Computed values

At the PBE+D3(BJ) level, a two-dimensional (2D) nanosheet of monoclinic indium monoselenide [C2/m, No. 12] (3-layer) shows an E_vac − E_VBM of 5.46 eV.

At the DFT-PBEsol level, Hf3Zr3C5N [P31m] shows a ρ of 9.924 g/cm3, a mean nearest-neighbour distance of 2.290 Å, a lattice parameter a of 5.649 Å, a unit-cell edge length c of 5.348 Å, a N–neighbour distance averaged over the 6 closest atoms of 2.289 Å and a C–neighbour distance averaged over the 6 closest atoms of 2.314 Å.

According to HSE06@PBE, rutile hafnia has a calculated energy band gap of 5.74 eV. In the lab, HfO2 (phase not stated) shows a band gap of 6.07 eV.

According to DFT-HSE06, In2ScGaO6 [R3] has a calculated energy band gap of 3.76 eV.

At the PBE+D3 level, V_Zn (q = 0) in MgZnSiO4 [Imma, No. 74] (supercell of 28 atoms) shows a net spin magnetization integrated over the cell of 1.958 μB and a maximum local spin moment of 0.244 μB.

According to SevenNet-0+D3(BJ) (machine-learned potential), V_Al (q = 0) in AlGa2N3 [Imm2, No. 44] (30-site supercell, all Δμ = 0 relative to the elemental phases) has a formation energy of 9.90 eV.

According to MACE-MPA-0 (machine-learned potential), Sr3TaNb2O9 [P-3m1, No. 164] has a bulk elastic modulus of 174 GPa.

According to DFT-r2SCAN, Pd3PtS4 [Fmmm, No. 69] (remark: doubtful: the gap is so narrow that the bands may be crossed or inverted) has a calculated energy band gap of 0.02 eV.

According to DFT-PBEsol, the (0 1 0) surface plane of TaWMo2Si8 [Cmm2, No. 35] (film thickness 11.8 Å) has a mean nearest-neighbour distance of 2.543 Å, a slab thickness d between the centres of the outermost atoms of 10.44 Å and a minimum interatomic distance of 2.484 Å.

According to DFT-r2SCAN, ordered SnS1.25Te0.75 [R3m, No. 160] has a ρ of 5.050 g/cm3, a mean nearest-neighbour distance of 2.679 Å, a lattice parameter a of 7.744 Å, a unit-cell edge length c of 19.34 Å and a Te–neighbour distance averaged over the 3 closest atoms of 2.922 Å.

At the DFT-PBEsol level, a neutral Hf vacancy in a sheet of HfTaS2Te2 (36-atom cell) shows a height difference Δz between the highest and lowest atoms of 3.885 Å, an average displacement of first-nearest-neighbor atoms away from the defect site of -0.112 Å and a maximum atomic displacement in the host lattice of 0.245 Å.

At the DFT-PBE level, ordered SrHf0.5Zr0.5O3 [I4/m, No. 87] (remark: doubtful) shows a hole eff. mass (directional harmonic avg.) of 2.361 m_e.

According to SevenNet-0 (machine-learned potential), Cd_i (q = 0) in Cd3S2Se [P3m1, No. 156] (24-site supercell, all Δμ = 0 relative to the elemental phases) has a formation energy of 1.25 eV.

At the PET-OMat-S (machine-learned potential) level, the (1 1 0) surface plane of GdScSi2 [Amm2, No. 38] (film thickness 8.4 Å) shows a surface formation energy of 1.03 J m-2.

At the WC level, the (0 0 1) surface plane of B31 nickel monosilicide (film thickness 11.2 Å) (remark: doubtful: it includes the strain energy of another functional's geometry) shows a surface formation energy of 2.10 J m-2.

According to DFT-PBEsol, Al substituting for Si (site 4 of 5) in GeSi5N8 [Pm] (1 in 10) has a substitutional energy of 1.68 eV.

According to DFT-PBEsol, the (100) surface of In2AlNAs2 [Imm2] (7.7 Å film) has an electron affinity of 4.59 eV.

At the DFT-r2SCAN level, Ta_Sc in fcc scandium (substitution level 1/27) shows a DOS within ~0.4 eV of EF of 1.643 states/eV per atom.

According to DFT-r2SCAN, monoclinic RbTaO3 [C2/m] (remark: doubtful: it includes the strain energy of another functional's geometry) has a formation enthalpy of -2.88 eV per atom.

According to DFT (LDA), a two-dimensional (2D) nanosheet of PdNb2S6 has a DOS within ~0.4 eV of EF of 0.167 states/eV per atom.

According to DFT (LDA), Ni_i (q = 0) in IrPtNi2Si4 [Pm, No. 6] (32-site supercell, all Δμ = 0 relative to the elemental phases) (remark: doubtful: it includes the strain energy of another functional's geometry) has a formation energy of 0.19 eV.

According to HSE03, the (11-20) surface of ScGaAlN3 [P3m1] (8.1 Å film) has an electron affinity of 2.34 eV.

According to DFT-PBE, a (001) film of LiBr (about 14 Å thick, with Na for the outermost Li) has an electron affinity of 0.78 eV.

According to DFT-PBE, Cd6Zn3HgSe2Te8 [C2] (remark: doubtful: it relaxed to a cell whose proportions differ from the given one's by over 8%) has a hole eff. mass (directional harmonic avg.) of 0.111 m_e and an E_mix (ref. Cd3Hg2SeTe4 and Cd3Zn2SeTe4, both I-4m2) of 0.638 meV per atom.

At the PBE+D4 level, Si2CO6 [C2] shows a calculated max. energy gap near EF of 6.148 eV and a calculated E_LUMO − E_HOMO of 6.148 eV.

According to r2SCAN+rVV10, a two-dimensional (2D) nanosheet of ZrSnS2Se2 [P2/m, No. 10] (2-layer) (remark: doubtful: so small a gap may close between the k-points) has a calculated energy band gap of 0.03 eV.

At the DFT-PBE level, the (11-20) surface plane of ordered Cd0.25Zn0.75O [P3m1, No. 156] (film thickness 5.0 Å) shows an E_vac − E_VBM of 5.91 eV.

According to DFT-r2SCAN, Se_N in Ti2CN [R-3m, No. 166] (x_Se = 25%) has a lattice parameter a of 3.115 Å, a unit-cell edge length c of 15.37 Å, a mean dopant–neighbour distance over the 6 closest atoms of 2.379 Å and a change in average atomic volume of 9.948 %.

At the DFT-PBEsol level, TiWN [P3m1] shows a minimum optical phonon frequency ω_min at the Γ point (imaginary modes negative) of 179.1 cm-1.

According to HSE06@PBE, CaMgC4 [Cm, No. 8] has a calculated smallest direct gap of 4.241 eV.

At the r2SCAN+rVV10 level, the (0 0 1) surface plane of TiGeSi [C2/c, No. 15] (film thickness 4.3 Å) shows a calculated energy band gap of 0.00 eV.

According to DFT-PBEsol, Ta4Nb2AsPC4 [Cm, No. 8] has a DOS within ~0.4 eV of EF of 0.496 states/eV per atom and an E_mix (ref. Ta2NbPC2 and Ta2NbAsC2, both Pm) of -1.376 meV per atom.